{"compound": "Zn₂NaRbP₂", "space_group": "P3̄m1", "method": "DFT (r2SCAN)", "volume [Å³ per atom]": 22.9}
{"compound": "SnPt₅Sb", "space_group": "P4/mmm", "method": "DFT (r2SCAN)", "volume [Å³ per atom]": 17.6}
{"compound": "AlOsFeTa", "space_group": "F4̄3m", "method": "DFT (r2SCAN)", "volume [Å³ per atom]": 13.9}
{"compound": "Zr3Ni3As4", "space_group": "I-43d", "method": "DFT (r2SCAN)", "volume [Å³ per atom]": 16.1}
{"compound": "Ga₆ZnSr₅S₁₅", "space_group": "Ama2", "method": "DFT (r2SCAN)", "volume [Å³ per atom]": 23.6}
{"compound": "Sn6Te3SeS2", "space_group": "C2/m", "method": "r2SCAN+rVV10", "volume [Å³ per atom]": 28.2}
{"compound": "La2MgRh3Ge4", "space_group": "P-4m2", "method": "DFT (r2SCAN)", "volume [Å³ per atom]": 19.4}
{"compound": "InPdSb", "space_group": "F4̄3m", "method": "DFT (r2SCAN)", "volume [Å³ per atom]": 22.6}
{"compound": "Bi₂Eu₂Sr₂O", "space_group": "I4/mmm", "method": "r2SCAN+rVV10", "volume [Å³ per atom]": 30.1}
{"compound": "ZnRh₉Co₂", "space_group": "P4/mmm", "method": "DFT (r2SCAN)", "volume [Å³ per atom]": 13.4}
{"compound": "Sn₄Ir₄Ca₃", "space_group": "I4̄3m", "method": "DFT (r2SCAN)", "volume [Å³ per atom]": 23.3}
{"compound": "PdNiY₆", "space_group": "Pmc2₁", "method": "DFT (r2SCAN)", "volume [Å³ per atom]": 27.5}
{"compound": "In₄Rh₂LaSr", "space_group": "Amm2", "method": "DFT (r2SCAN)", "volume [Å³ per atom]": 23.5}
{"compound": "AlGa₂Cu₂", "space_group": "Pmmn", "method": "DFT (r2SCAN)", "volume [Å³ per atom]": 14.7}
{"compound": "NiBaLiF₆", "space_group": "Cc", "method": "r2SCAN+U", "volume [Å³ per atom]": 14.3}
{"compound": "Al₂SeS₂", "space_group": "C2/m", "method": "r2SCAN+rVV10", "volume [Å³ per atom]": 21.2}
{"compound": "Ga₃Pd₂Sc", "space_group": "P6/mmm", "method": "DFT (r2SCAN)", "volume [Å³ per atom]": 16.5}
{"compound": "AcLiFr₂Br₆", "space_group": "Fm3̄m", "method": "r2SCAN+rVV10", "volume [Å³ per atom]": 36.9}
{"compound": "TcKBrCl₆", "space_group": "C2", "method": "r2SCAN+rVV10", "volume [Å³ per atom]": 30.0}
{"compound": "Li4MnNbW2O12", "space_group": "P1", "method": "r2SCAN+U", "volume [Å³ per atom]": 10.2}
{"compound": "Pr(NH₂SO₃)₃·2H₂O", "space_group": "P1̄", "method": "r2SCAN+rVV10", "volume [Å³ per atom]": 10.1}
{"compound": "Fe₂TlLiCl₈", "space_group": "C2/m", "method": "r2SCAN+U+rVV10", "volume [Å³ per atom]": 26.6}
{"compound": "FeGeOTe", "space_group": "Pbcm", "method": "r2SCAN+rVV10", "volume [Å³ per atom]": 18.4}
{"compound": "C₁₀H₁₅Cl", "space_group": "P1̄", "method": "r2SCAN+rVV10", "volume [Å³ per atom]": 7.9}